With one-shot HSE06 on r2SCAN+rVV10 orbitals and geometries, we obtain for a free-standing (100) film of 6 cation layers cut from antipolar orthorhombic (Pbca) HfO2 (indexed on a 10.0 × 5.2 × 5.0 Å cell, with 2 × (O replaced by 2 F) on each face per 26 Å² cell) (remark: not checked against measurements) a specific surface energy (mean of both faces, relative to the crystal and free HF and H2O at 0 K) of -0.96 J m-2, a ΔE vs. bulk m-phase (P21/c) and free HF and H₂O at 0 K of -204.8 meV per cation, a parent bulk phase energy with the monoclinic (P21/c) bulk set to zero of 56.9 meV per cation, an energy of the exchange reaction between the bare film and HF, evolving H₂O, per O replaced by 2 F (negative if exothermic) of -2.392 eV and an IE shift vs. bare film (from bulk Ev, avg. of both faces) of -0.09 eV.

With r2SCAN ΔSCF on r2SCAN+rVV10 geometries, we obtain for an F atom (bonded to Si; one of 2 alike) of intact adsorbed SiF2 on bare RuAl(110) (coverage 1.00 per nm²) (remark: not checked against measurements) a F 1s BE shift (after adding the work function of the surface without adsorbates, reference: F attached to Si in SiF₂ vapor) of -3.54 eV, a F 1s initial-state shift vs. Si-bound F in SiF₂(g), adsorbate-free surface work function added of -0.79 eV and a screening term in ΔEB(F 1s) relative to Si-bound F in SiF₂(g), with the adsorbate-free work function φ added to the Fermi-referenced EB of -2.75 eV.

With optB88-vdW//r2SCAN+rVV10, we obtain for an inhibitor layer of pentanenitrile (bound by BuCN → C5H8N* + ½ H2) on pristine Cu(111) (1.48 nm² supercell) (remark: r2SCAN+rVV10 missed its lab check on layers' densities and losses; this layer may not form) a reaction energy per added molecule from 0 to 0.7 per nm² of 0.23 eV, a reaction energy per added molecule from 0.7 to 1.3 per nm² of 0.08 eV, a reaction energy per added molecule from 1.3 to 2 per nm² of -0.20 eV, a reaction energy per added molecule from 2 to 2.7 per nm² of -0.02 eV, a reaction energy per added molecule from 2.7 to 3.4 per nm² of -0.17 eV and a reaction energy per added molecule from 3.4 to 4 per nm² of 0.42 eV.

Calculations on the reaction SiH4(g) → SiH3* + H* (dissociative adsorption) at two neighbouring rebonded atoms at a step's foot (bare Si and bare Si) on stepped silicon (001)-(2×1) surface, rebonded SB edge structure, all other surface sites capped by H (4.73 nm² surface cell) with transition-state theory on HSE06-D3(BJ)//r2SCAN+rVV10 (remark: r2SCAN+rVV10 missed its lab check on barriers) yield a log10(k/s⁻¹) from the adsorbed state at 400 °C of 11.4, a log10(k/s⁻¹) from the adsorbed state at 600 °C of 11.5 and a log10(k/s⁻¹) from the adsorbed state at 800 °C of 11.5.

With ωB97M-V//r2SCAN+rVV10, we obtain for 3-hexyne adsorbed on dried amorphous SiO2, with strained, exposed Si and 1.4 free OH per nm² (coverage 0.69 per nm², reacted: 1 of its C on 1 Si, 1 of its C on 1 O, inserted into a surface bond, and in the surface 1 Si-O bond opened) (remark: the same calculation in r2SCAN+rVV10 missed its lab check; one small patch, and a learned potential made the glass; the surface is metastable, as it has a lower form; other products may be lower) an energy change on reactive adsorption of the gas-phase molecule (negative if exothermic) of -1.98 eV.

With ωB97M-V//r2SCAN+rVV10, we obtain for the reaction O-H* + ZnCl2 → O-ZnCl* + HCl (first ligand exchange) on hydroxylated β-Ga2O3(010), with 5.8 terminal OH and 5.8 bridging OH per nm² (1.37 nm² cell) (remark: not checked against measurements) an energy change on going from the separated reactants to the separated products of -0.90 eV, an energy of the adsorbed products relative to the separated reactants, before desorption of -1.28 eV and a desorption energy of the gaseous product of 0.38 eV.

Calculations on one He atom in organosilica glass (SiCOH) with Si:CH3 = 3:1 (model composition Si₃₀C₁₀O₅₅H₃₀) (closest guest–host pair He···H at 2.14 Å, in one cell's bottleneck centred 1.97 Å from the nearest atom of the glass without the guest) with transition-state theory on r2SCAN+rVV10 (remark: not checked against measurements; the glass is a bond-switching model; what the saddle joins is unconfirmed; the top is approximate, as no saddle converged; uncertain by an order of magnitude or more; a real film may be far more permeable) yield a common logarithm of that cell's permeation coefficient in mol/(m s Pa) for a dilute gas at 25 °C of -14.9, a common logarithm of that cell's permeation coefficient in mol/(m s Pa) for a dilute gas at 200 °C of -14.1 and a common logarithm of that cell's permeation coefficient in mol/(m s Pa) for a dilute gas at 400 °C of -13.6.

Calculations on an O atom (bonded to 2 In and 1 Ga; 3.24 Å from the defect) at an O vacancy (charge 0; the missing O was bonded to 2 In and 1 Zn; nearest metals In at 2.1 Å, In at 2.2 Å, Zn at 2.5 Å, Zn at 2.8 Å and Zn at 3.6 Å) in low-density a-InGaZnO₄ (ρ = 4.75 g/cm³) with HSE06 on r2SCAN geometries (remark: such values missed their lab check; a learned potential made the glass) yield a ¹⁷O NMR quadrupolar coupling parameter C_Q of 6.24 MHz.

With HSE, we obtain for a nitrogen-for-oxygen substitution (N_O) in bixbyite In₂O₃ in Ia3̄ (charge 0, spin 1/2, about C1 symmetry, nucleus: N with 4 In at 2.13 to 2.48 Å, part of the defect and with the most spin) a smallest-magnitude principal value of the ¹⁴N hyperfine tensor of -13.1 MHz, a ¹⁴N HFC principal value Aii (second largest in magnitude) of -13.4 MHz, a largest-magnitude principal component of the nitrogen-14 hyperfine interaction of 96.1 MHz and a core-polarization contribution to the ¹⁴N isotropic hyperfine coupling constant of -37.9 MHz.

With B3LYP-D4/C-PCM, we obtain for the intermediate in the aqueous cleavage of the Si-O bond of Si(OH)3-OHf(OH)3 (a cluster model of a silicate of Hf) by water (3 further explicit waters, in pure water, associative path; at this point: adduct) a Si–O(leaving group) distance of 1.875 Å.

Calculations on HfO₂:(Lu,Nb) in the polar Pca2₁ phase, on 6.25% and 6.25% of cation sites respectively (stress-free boundary conditions, one quasirandom Hf₂₈Lu₂Nb₂O₆₄ simulation cell, whole-cell polarization switching that swaps polar and spacer layers) with r2SCAN+rVV10 (remark: this method missed its lab check; another path to the same state is lower; real films switch at far lower fields) yield a forward-switching intrinsic Ec, from the steepest gradient of the energy–polarization path of 15.5 MV/cm and an Ec,int from the path's maximum slope, backward direction of 15.4 MV/cm.

With RPBE//rev-vdW-DF2, we obtain for the reaction H2* + F* → HF* + H* on Si-terminated Mo3Si(110) (remark: not checked against measurements) a surface reaction energy ΔE, each adsorbate in its own cell of 1.23 eV.